[transition-state theory on rev-vdW-DF2//r2SCAN+rVV10] model SiOCH: methylated a-SiO2, 2.8 Si-CH3 nm⁻², 1.4 OH nm⁻², reaction [C6H14Si]H* + RuO4 → [C6H14Si]ORuO2(OH)* at a full inhibitor layer of butyl(dimethylamino)dimethylsilane (bound by SiMe2(nBu)(NMe2) + H* → SiC6H15* + C2H7N; 0.7 per nm²), lateral cell area 1.45 nm², under 10 Pa of gas (remark: not checked against measurements; one patch of a glass that a learned potential made; the slab may have a lower form; with estimated vibrations): Arrhenius parameter E_a for the rate constant from the adsorbed state at 250 °C = 0.83 eV, log10[k(250 °C)/s⁻¹] for the adsorbed precursor state reacting = 4.6, lg(k_rev/s⁻¹), T = 250 °C = 0.1, log10 of the reactive sticking coefficient at 250 °C = -8.9
[transition-state theory on rev-vdW-DF2//r2SCAN+rVV10] amorphous Si3N4, surface groups: 4.3 NH2/nm² + 4.3 NH/nm², reaction [C2H4S2]H* + MoCl5 → [C2H4S2]MoCl4* + HCl at a full inhibitor layer of 1,2-ethanedithiol (bound by ethanedithiol + NH2* → C2H5S2* + NH3; 3.4 per nm²), lateral cell area 1.16 nm², under 10 Pa of gas (remark: not checked against measurements; its edge-sharing tetrahedra may be unusually reactive; one patch of a glass that a learned potential made; the reference layer relaxed to a lower form; the slab has a lower form; with estimated vibrations): Arrhenius parameter E_a for the rate constant from the adsorbed state at 400 °C = 0.73 eV, log10[k(400 °C)/s⁻¹] for the adsorbed precursor state reacting = 7.7, lg(k_rev/s⁻¹), T = 400 °C = 8.6, log10 of the reactive sticking coefficient at 400 °C = -2.9